Calculated properties

A15 V3Pd, under +3.6% shear between [110] and [001] by optB86b-vdW -> density of states within about 0.2 eV of the Fermi level 1.618 states/eV per atom
UAg2Si2 (P4/nmm) by HSE -> density of states within about 0.2 eV of the Fermi level 0.369 states/eV per atom, spin polarisation near the Fermi level 21.63 %, largest spin moment on one atom 2.635 μB
TiNi5Cu2 (I4/mmm), (001)-plane biaxial strain: -1.6% by GAM (remark: doubtful: the average over energy may be far from the value at the Fermi level itself, and can even change the other way) -> density of states within about 0.2 eV of the Fermi level 0.719 states/eV per atom
LaCo4Si (Cmmm) by PBEsol+SOC -> density of states within about 0.2 eV of the Fermi level 1.598 states/eV per atom, largest spin moment on one atom 0.884 μB, largest orbital moment on one atom, in size 0.060 μB